First-principles data

Calculations on a surface Cu atom (bonded to 9 Cu, and to Ni of the adsorbate; level with the adsorbate-free surface's top heavy atom; one of 3 alike) beside the adsorbed product of the step Ni(CO)4 → Ni(CO)3* + CO* on pristine Cu(111) (adsorbed at a surface density of 1.14 × 10¹⁴ per cm²) with r2SCAN+rVV10 (remark: the product may have lower forms) yield a length of the shortest copper–copper bond of 2.50 angstrom, a largest bond length d(Cu–Cu) of 2.58 angstrom and a d(Cu–Ni_ads) of 2.48 angstrom.